Calculated properties

We ran DFT-r2SCAN on In4ZnP4Te [R3m] and found that its hole mass (harmonic mean over directions) is 0.202 m_e. We ran DFT (LDA) on Pd6MnV [P4/mmm] and found that its calculated band gap is 0.00 eV. When Ni12PdFe3 [P4/mmm] (+4.5% [001]/[110] shear strain) is calculated with DFT-PBEsol, the mean distance to the nearest neighbour is 2.420 Å, the shortest distance from Ni to its first shell of neighbours is 2.394 Å and the longest distance from Ni to its first shell of neighbours is 2.611 Å. When Ta3ZrO6 [R-3] is calculated with MACE-MPA-0 (machine-learned potential), the elastic constant C44 is 57.22 GPa, the Poisson's ratio (Hill average) is 0.339, the longitudinal speed of sound in a polycrystal is 4.712 km/s, the transverse speed of sound in a polycrystal is 2.324 km/s and the elastic Debye temperature is 319.2 K. When TlAg7 [Fm-3m] is calculated with DFT-HSE06 (remark: doubtful: the k-mesh, or the interpolation on it, may be too coarse), the density of states within about 0.2 eV of the Fermi level is 0.176 states/eV per atom. We ran DFT-PBEsol on AlCo7 [Fm-3m] ((001) biaxial strain, ε = +1.5%) and found that its density of states within about 0.2 eV of the Fermi level is 1.343 states/eV per atom, its spin polarisation near the Fermi level is -64.33 %, its largest spin moment on one atom is 1.459 μB, its magnetocrystalline anisotropy (positive for an easy axis) is 0.002 meV/atom, its magnetocrystalline anisotropy per volume (positive for an easy axis) is 0.032 MJ/m³ and its orbital moment of the most magnetic element is 0.069 μB. We ran PET-OMAD-S (machine-learned potential) on MgSbTe2Br [C2/m] and found that its formation energy is -0.64 eV/atom. When Zn2CoCa2 [Immm] is calculated with DFT-PBEsol (remark: doubtful: the average over energy may be far from the value at the Fermi level itself, and can even change the other way), the density of states within about 0.2 eV of the Fermi level is 0.683 states/eV per atom. When ReKF6 [Fm-3m] (uniaxial strain ε = +3% along [110]) is calculated with HLE17, the net magnetic moment is 0.25 μB/atom. We ran rVV10 on carbon diselenide (CSe2) [P42/mnm] (under 0.5 GPa pressure) and found that its volume is 27.8 Å³/atom. When Ta2VO6 [P42/mnm] (+1% biaxial strain in the (100) plane) is calculated with r2SCANh (remark: not the ground state), the net magnetic moment is 0.33 μB/atom. We ran DFT-r2SCAN on gamma''-NbNi3 [I4/mmm] (-0.75% biaxial strain in the (001) plane) and found that its density of states within about 0.2 eV of the Fermi level is 0.389 states/eV per atom, its mean Fermi velocity is 4.266 10⁵ m/s, its energy relative to the unstrained cell is 1.571 meV/atom and its mean in-plane stress, positive in tension is -2.584 GPa. When cobalt metagermanate (CoGeO3) [R32] (non-spin-polarized) is calculated with RPA@r2SCAN, the energy relative to the ferromagnetic start is 1239 meV per Co atom. When MoNb2VSi4 [Pmmm] (under 12 GPa pressure) is calculated with DFT-r2SCAN, the volume is 13.8 Å³/atom. We ran DFT-r2SCAN on PbSnHgSe3 [Imm2] and found that its density is 7.879 g/cm³, its mean distance to the nearest neighbour is 2.901 Å, its lattice constant a is 4.222 Å, its lattice constant b is 6.055 Å, its lattice constant c is 12.59 Å and its mean distance from the Hg site to its 6 nearest neighbours is 2.946 Å. We ran DFT (LDA) on CrLiK2H6 [P-3m1] and found that its net magnetic moment is 0.30 μB/atom.